Relaxed structures from a DFT study of the reaction Sn (adatom) + Ga (top layer) → Sn (top layer) + Ga (adatom) (incorporation of an adatom) on clean GaSb(110)

They can include metastable forms and reference structures, such as a clean host or a free molecule. Learned potentials proposed many of the starting structures, and made any amorphous part.

A slab (Ga30H12Sb30Sn), relaxed in r2SCAN+rVV10 with the first 24 atoms held:
73
Lattice="12.9505 0 0 0 12.2098 0 0 0 25" pbc="T T F"
H 2.158 3.586 6
H 6.475 3.586 6
H 10.792 3.586 6
H 2.158 9.691 6
H 6.475 9.691 6
H 10.792 9.691 6
H 0 0.906 6.123
H 4.317 0.906 6.123
H 8.634 0.906 6.123
H 0 7.011 6.123
H 4.317 7.011 6.123
H 8.634 7.011 6.123
Ga 0 0 7.404
Ga 4.317 0 7.404
Ga 8.634 0 7.404
Sb 2.158 4.579 7.404
Sb 6.475 4.579 7.404
Sb 10.792 4.579 7.404
Ga 0 6.105 7.404
Ga 4.317 6.105 7.404
Ga 8.634 6.105 7.404
Sb 2.158 10.684 7.404
Sb 6.475 10.684 7.404
Sb 10.792 10.684 7.404
Ga 2.158 2.983 9.525
Ga 6.471 2.97 9.513
Ga 10.798 2.964 9.509
Ga 2.166 9.082 9.519
Ga 6.456 9.07 9.513
Ga 10.807 9.064 9.51
Sb 0.011 1.441 9.583
Sb 4.308 1.443 9.583
Sb 8.635 1.442 9.564
Sb 4.309 7.543 9.588
Sb 0.014 7.552 9.577
Sb 8.631 7.565 9.566
Ga 8.643 12.005 11.609
Sb 2.159 4.499 11.714
Sb 6.468 4.518 11.668
Sb 10.795 4.512 11.669
Ga 0.002 6.034 11.727
Ga 4.31 6.04 11.749
Ga 8.633 6.045 11.707
Sb 2.159 10.536 11.743
Sb 10.834 10.544 11.713
Sb 6.442 10.56 11.711
Ga 0.02 12.104 11.712
Ga 4.297 12.111 11.716
Sb 8.636 1.403 13.682
Sb 0.028 1.468 13.844
Sb 4.311 1.478 13.848
Ga 6.504 2.975 13.813
Ga 10.775 2.951 13.807
Sb 8.604 7.67 13.828
Ga 2.17 3.05 13.943
Sb 12.923 7.514 13.938
Sb 4.344 7.453 13.973
Ga 2.199 9.019 13.973
Ga 6.389 9.16 13.992
Ga 10.8 9.155 14.008
Ga 8.658 5.651 15.439
Ga 0.012 11.69 15.542
Ga 4.319 11.696 15.548
Ga 0.106 5.449 15.597
Ga 8.643 11.975 15.767
Sb 6.616 4.219 16.167
Sb 10.707 4.246 16.172
Sb 2.166 10.383 16.273
Sb 6.505 10.488 16.319
Sb 10.771 10.49 16.324
Sb 2.196 4.128 16.363
Sn 4.305 6.154 16.595
Ga 8.542 2.203 16.773

A slab (Ga30H12Sb30Sn), relaxed in r2SCAN+rVV10 with the first 24 atoms held:
73
Lattice="12.9505 0 0 0 12.2098 0 0 0 25" pbc="T T F"
H 2.158 3.586 6
H 6.475 3.586 6
H 10.792 3.586 6
H 2.158 9.691 6
H 6.475 9.691 6
H 10.792 9.691 6
H 0 0.906 6.123
H 4.317 0.906 6.123
H 8.634 0.906 6.123
H 0 7.011 6.123
H 4.317 7.011 6.123
H 8.634 7.011 6.123
Ga 0 0 7.404
Ga 4.317 0 7.404
Ga 8.634 0 7.404
Sb 2.158 4.579 7.404
Sb 6.475 4.579 7.404
Sb 10.792 4.579 7.404
Ga 0 6.105 7.404
Ga 4.317 6.105 7.404
Ga 8.634 6.105 7.404
Sb 2.158 10.684 7.404
Sb 6.475 10.684 7.404
Sb 10.792 10.684 7.404
Ga 2.148 2.969 9.518
Ga 6.485 2.97 9.519
Ga 10.792 2.979 9.522
Ga 2.159 9.071 9.509
Ga 6.474 9.071 9.51
Ga 10.792 9.082 9.524
Sb 8.641 1.446 9.576
Sb 12.943 1.446 9.576
Sb 4.317 1.458 9.568
Sb 4.317 7.545 9.568
Sb 8.639 7.548 9.582
Sb 12.945 7.548 9.582
Sb 2.141 4.467 11.709
Sb 6.493 4.467 11.709
Sb 10.792 4.452 11.733
Ga 4.317 5.961 11.659
Ga 8.644 6.006 11.715
Ga 12.94 6.006 11.715
Sb 2.158 10.604 11.679
Sb 6.476 10.604 11.679
Sb 10.792 10.587 11.722
Ga 4.317 12.142 11.704
Ga 8.635 12.128 11.716
Ga 12.949 12.128 11.717
Sb 4.317 1.535 13.832
Sb 4.316 7.504 13.765
Ga 2.199 9.067 13.835
Ga 6.433 9.067 13.836
Sb 0.04 1.453 13.885
Sb 8.593 1.452 13.884
Sb 0.013 7.552 13.869
Sb 8.62 7.552 13.869
Ga 10.791 9.074 13.922
Ga 10.792 2.953 13.962
Ga 2.164 3.087 13.997
Ga 6.47 3.086 13.997
Ga 8.66 11.629 15.542
Ga 12.926 11.63 15.541
Ga 4.317 11.734 15.47
Ga 0.009 5.554 15.573
Ga 8.625 5.554 15.574
Sb 2.218 10.35 16.194
Sb 6.416 10.351 16.195
Sb 2.178 4.326 16.347
Sb 6.456 4.325 16.346
Sb 10.792 4.263 16.287
Sn 4.318 6.28 16.317
Sb 10.792 10.309 16.311
Ga 4.318 8.774 17.954

A slab (Ga30H12Sb30Sn), relaxed in r2SCAN+rVV10 with the first 24 atoms held:
73
Lattice="12.9505 0 0 0 12.2098 0 0 0 25" pbc="T T F"
H 2.158 3.586 6
H 6.475 3.586 6
H 10.792 3.586 6
H 2.158 9.691 6
H 6.475 9.691 6
H 10.792 9.691 6
H 0 0.906 6.123
H 4.317 0.906 6.123
H 8.634 0.906 6.123
H 0 7.011 6.123
H 4.317 7.011 6.123
H 8.634 7.011 6.123
Ga 0 0 7.404
Ga 4.317 0 7.404
Ga 8.634 0 7.404
Sb 2.158 4.579 7.404
Sb 6.475 4.579 7.404
Sb 10.792 4.579 7.404
Ga 0 6.105 7.404
Ga 4.317 6.105 7.404
Ga 8.634 6.105 7.404
Sb 2.158 10.684 7.404
Sb 6.475 10.684 7.404
Sb 10.792 10.684 7.404
Ga 2.148 2.972 9.525
Ga 6.476 2.961 9.504
Ga 10.799 2.978 9.527
Ga 2.151 9.077 9.517
Ga 6.475 9.072 9.507
Ga 10.802 9.078 9.52
Sb 12.947 1.44 9.584
Sb 4.308 1.451 9.572
Sb 8.644 1.45 9.57
Sb 0 7.54 9.583
Sb 4.312 7.552 9.573
Sb 8.64 7.553 9.577
Sb 2.15 4.462 11.728
Sb 6.475 4.469 11.678
Sb 10.794 4.459 11.738
Ga 4.306 5.979 11.675
Ga 8.641 5.987 11.689
Ga 12.945 6.002 11.719
Sb 2.142 10.584 11.709
Sb 6.48 10.629 11.658
Sb 10.808 10.574 11.721
Ga -0.001 12.148 11.749
Ga 4.291 12.123 11.702
Ga 8.668 12.124 11.699
Sb 8.639 1.462 13.849
Sb 4.327 7.513 13.798
Sb 8.615 7.515 13.837
Ga 6.463 9.075 13.788
Sb 0.008 1.509 13.913
Sb 4.307 1.462 13.857
Ga 6.473 3 13.886
Sb 0.006 7.552 13.866
Ga 2.186 9.074 13.904
Ga 10.772 9.065 13.928
Ga 2.182 3.074 14.019
Ga 10.776 3.052 14.025
Ga 4.242 11.642 15.509
Ga 8.703 11.647 15.498
Ga 0.004 11.657 15.523
Ga 12.939 5.6 15.618
Ga 8.546 5.727 15.804
Sb 6.49 4.129 16.244
Sb 6.479 10.373 16.154
Sn 4.437 6.122 16.282
Sb 2.137 10.315 16.284
Sb 10.812 10.335 16.291
Sb 2.162 4.333 16.385
Sb 10.752 4.359 16.366
Ga 6.815 7.504 16.986

A slab (Ga30H12Sb30Sn), relaxed in r2SCAN+rVV10 with the first 24 atoms held:
73
Lattice="12.9505 0 0 0 12.2098 0 0 0 25" pbc="T T F"
H 2.158 3.586 6
H 6.475 3.586 6
H 10.792 3.586 6
H 2.158 9.691 6
H 6.475 9.691 6
H 10.792 9.691 6
H 0 0.906 6.123
H 4.317 0.906 6.123
H 8.634 0.906 6.123
H 0 7.011 6.123
H 4.317 7.011 6.123
H 8.634 7.011 6.123
Ga 0 0 7.404
Ga 4.317 0 7.404
Ga 8.634 0 7.404
Sb 2.158 4.579 7.404
Sb 6.475 4.579 7.404
Sb 10.792 4.579 7.404
Ga 0 6.105 7.404
Ga 4.317 6.105 7.404
Ga 8.634 6.105 7.404
Sb 2.158 10.684 7.404
Sb 6.475 10.684 7.404
Sb 10.792 10.684 7.404
Ga 2.151 2.962 9.505
Ga 6.484 2.963 9.507
Ga 10.792 2.983 9.527
Ga 2.151 9.066 9.51
Ga 6.483 9.065 9.51
Ga 10.793 9.087 9.525
Sb 4.319 1.442 9.569
Sb 8.646 1.437 9.582
Sb 12.939 1.438 9.584
Sb 4.317 7.558 9.574
Sb 8.645 7.551 9.581
Sb 12.941 7.551 9.582
Sb 6.477 4.518 11.65
Ga 4.317 12.016 11.626
Sb 2.158 4.518 11.651
Sb 10.794 4.493 11.725
Ga 0 6.035 11.735
Ga 4.317 6.047 11.721
Ga 8.637 6.033 11.734
Sb 2.124 10.552 11.709
Sb 6.512 10.553 11.708
Ga 8.652 12.102 11.714
Ga 12.933 12.102 11.716
Sb 10.792 10.526 11.762
Sb 4.318 1.428 13.699
Sb 0.036 1.47 13.846
Sb 8.6 1.47 13.843
Ga 2.206 3.026 13.822
Ga 6.43 3.027 13.822
Ga 10.793 2.955 13.902
Sb 4.317 7.559 13.877
Sb 0.063 7.508 13.953
Sb 8.572 7.507 13.952
Ga 10.792 9.003 14.002
Ga 2.21 9.147 13.981
Ga 6.424 9.146 13.981
Ga 0.005 11.679 15.53
Ga 8.632 11.678 15.528
Ga 8.661 5.435 15.618
Ga 12.925 5.435 15.617
Ga 4.319 11.958 15.751
Sb 2.338 4.296 16.151
Sb 6.299 4.296 16.151
Sb 10.794 4.095 16.34
Sb 10.793 10.391 16.285
Sb 2.192 10.474 16.311
Sb 6.445 10.474 16.31
Sn 4.319 6.408 16.503
Ga 4.316 2.211 16.814

A slab (Ga30H12Sb30Sn), relaxed in r2SCAN+rVV10 with the first 24 atoms held:
73
Lattice="12.9505 0 0 0 12.2098 0 0 0 25" pbc="T T F"
H 2.158 3.586 6
H 6.475 3.586 6
H 10.792 3.586 6
H 2.158 9.691 6
H 6.475 9.691 6
H 10.792 9.691 6
H 0 0.906 6.123
H 4.317 0.906 6.123
H 8.634 0.906 6.123
H 0 7.011 6.123
H 4.317 7.011 6.123
H 8.634 7.011 6.123
Ga 0 0 7.404
Ga 4.317 0 7.404
Ga 8.634 0 7.404
Sb 2.158 4.579 7.404
Sb 6.475 4.579 7.404
Sb 10.792 4.579 7.404
Ga 0 6.105 7.404
Ga 4.317 6.105 7.404
Ga 8.634 6.105 7.404
Sb 2.158 10.684 7.404
Sb 6.475 10.684 7.404
Sb 10.792 10.684 7.404
Ga 2.155 2.984 9.527
Ga 6.465 2.964 9.513
Ga 10.804 2.969 9.517
Ga 2.162 9.085 9.522
Ga 6.464 9.07 9.509
Ga 10.799 9.07 9.511
Sb 0.008 1.446 9.578
Sb 4.305 1.449 9.577
Sb 8.637 1.458 9.563
Sb 0.01 7.545 9.586
Sb 4.307 7.542 9.586
Sb 8.633 7.549 9.573
Ga 8.631 5.913 11.631
Sb 2.158 4.438 11.748
Sb 6.438 4.453 11.706
Sb 10.828 4.453 11.72
Ga 0.02 6.007 11.725
Ga 4.299 6.002 11.72
Sb 2.157 10.594 11.716
Sb 6.474 10.618 11.667
Sb 10.795 10.606 11.679
Ga 0.003 12.134 11.724
Ga 4.311 12.14 11.724
Ga 8.636 12.146 11.7
Sb 8.61 7.516 13.732
Sb 8.607 1.574 13.8
Ga 6.43 9.05 13.795
Ga 10.775 9.046 13.821
Sb 12.945 1.436 13.912
Sb 4.347 1.454 13.908
Sb 0.013 7.54 13.886
Sb 4.323 7.462 13.897
Ga 2.213 9.039 13.877
Ga 2.173 3.015 14.039
Ga 10.807 3.042 13.998
Ga 6.445 3.131 14.03
Ga 8.627 11.776 15.411
Ga 0.062 11.573 15.533
Ga 4.241 11.602 15.543
Ga 0.037 5.539 15.605
Ga 8.601 5.719 15.71
Sb 6.561 10.375 16.162
Sb 10.681 10.367 16.18
Sb 10.771 4.35 16.326
Sb 2.163 10.212 16.316
Sb 2.191 4.284 16.354
Sb 6.451 4.368 16.363
Sn 4.284 6.319 16.547
Ga 8.567 8.24 16.783

A slab (Ga30H12Sb30Sn), relaxed in r2SCAN+rVV10 with the first 24 atoms held:
73
Lattice="12.9505 0 0 0 12.2098 0 0 0 25" pbc="T T F"
H 2.158 3.586 6
H 6.475 3.586 6
H 10.792 3.586 6
H 2.158 9.691 6
H 6.475 9.691 6
H 10.792 9.691 6
H 0 0.906 6.123
H 4.317 0.906 6.123
H 8.634 0.906 6.123
H 0 7.011 6.123
H 4.317 7.011 6.123
H 8.634 7.011 6.123
Ga 0 0 7.404
Ga 4.317 0 7.404
Ga 8.634 0 7.404
Sb 2.158 4.579 7.404
Sb 6.475 4.579 7.404
Sb 10.792 4.579 7.404
Ga 0 6.105 7.404
Ga 4.317 6.105 7.404
Ga 8.634 6.105 7.404
Sb 2.158 10.684 7.404
Sb 6.475 10.684 7.404
Sb 10.792 10.684 7.404
Ga 2.162 2.969 9.516
Ga 6.477 2.984 9.526
Ga 10.788 2.968 9.512
Ga 2.177 9.07 9.514
Ga 6.469 9.083 9.521
Ga 10.777 9.066 9.512
Sb 4.327 1.444 9.582
Sb 8.626 1.441 9.582
Sb 12.949 1.441 9.568
Sb 4.325 7.544 9.586
Sb 0.001 7.566 9.566
Sb 8.621 7.551 9.579
Ga 12.942 12.005 11.614
Sb 2.165 4.519 11.672
Sb 6.475 4.499 11.714
Sb 10.791 4.516 11.672
Ga 4.324 6.04 11.747
Ga 8.63 6.035 11.729
Ga 0.003 6.05 11.71
Sb 6.475 10.537 11.744
Sb 10.751 10.543 11.716
Sb 2.192 10.559 11.711
Ga 4.336 12.111 11.714
Ga 8.614 12.105 11.712
Sb 0 1.406 13.685
Sb 4.324 1.475 13.849
Sb 8.609 1.467 13.845
Ga 2.134 2.976 13.818
Ga 10.809 2.952 13.806
Sb 0.033 7.671 13.83
Ga 6.466 3.045 13.938
Sb 8.662 7.511 13.943
Sb 4.293 7.453 13.97
Ga 6.439 9.02 13.973
Ga 2.251 9.16 13.991
Ga 10.782 9.155 14.01
Ga 12.931 5.656 15.448
Ga 4.321 11.694 15.549
Ga 8.623 11.686 15.542
Ga 8.527 5.444 15.604
Ga 12.941 11.971 15.767
Sb 2.018 4.22 16.177
Sb 10.878 4.249 16.174
Sb 6.47 10.378 16.279
Sb 2.133 10.492 16.32
Sb 10.813 10.488 16.328
Sb 6.431 4.131 16.358
Sn 4.327 6.16 16.595
Ga 0.082 2.203 16.78
